Simulation summary

Within r2SCAN, Ga8P3As5 (No. 3) (uniaxial strain ε = -1.5% along [100]) (remark: doubtful) is found to have an electron effective mass of 0.08 mₑ. Bi4In4SrBa (No. 164) was studied in PET-OMat-S (machine-learned potential), where its mean atomic volume equals 38.6 Å^3/atom. Within PBE, VTa3C2N2 (No. 156) is found to have an electronic DOS in a window of about ±0.2 eV centered on the Fermi energy of 0.584 states/eV per atom. Within revTPSS, AgCu5Al2 (R-3m) is found to have an electronic DOS in a window of about ±0.2 eV centered on the Fermi energy of 0.267 states/eV per atom.